Crystal & Symmetry & System & Theory & Result \\
\hline
La2AuAl7 & C222 & Tl substituting for Al (site 5 of 5), 1 in 21 & AM05 & mean density of states in a window of roughly ±0.4 eV centred on E$_{F}$ 0.368 states/eV per atom \\
A15 Ti3Ir & Pm-3n & Hf substituting for Ti, 1 in 24 & DFT (PBEsol) & mean density of states in a window of roughly ±0.4 eV centred on E$_{F}$ 1.294 states/eV per atom \\
InGaB$_{2}$P$_{4}$ & Amm2, no. 38 & Pb$_\text{In}$ center, 1 in 4 & DFT (PBEsol) & mean density of states in a window of roughly ±0.4 eV centred on E$_{F}$ 0.160 states/eV per atom \\
Pt$_{3}$In$_{2}$ & P6$_{3}$/mmc, no. 194 & Ru$_\text{In}$ center (site 3 of 3), 1 in 16 & r2SCAN+D3(BJ)-ATM & mean density of states in a window of roughly ±0.4 eV centred on E$_{F}$ 0.274 states/eV per atom; spin polarization around the Fermi energy -8.25 %; total spin moment per cell 3.571 μ_B; maximum site-projected spin moment 2.448 μ_B \\
MgRh2Pt & P4/mmm & Ca substituting for Mg, 1 in 8 & r2SCAN+SOC & mean density of states in a window of roughly ±0.4 eV centred on E$_{F}$ 0.794 states/eV per atom \\
ZrCu$_{7}$Al$_{5}$ & Cm, no. 8 & Zn$_\text{Al}$ center (next to 5 Al, 8 Cu and 1 Zr), 1 in 10 & hybrid DFT (HSE06) & mean density of states in a window of roughly ±0.4 eV centred on E$_{F}$ 0.246 states/eV per atom \\
Pd$_{3}$AuP$_{8}$ & R$\bar{3}$, no. 148 & - & TASK & mean density of states in a window of roughly ±0.4 eV centred on E$_{F}$ 0.346 states/eV per atom \\
MnCu2Ga & Fm-3m & - & DFT (r2SCAN) & mean density of states in a window of roughly ±0.4 eV centred on E$_{F}$ 0.317 states/eV per atom; spin polarization around the Fermi energy -10.20 %; maximum site-projected spin moment 3.924 μ_B \\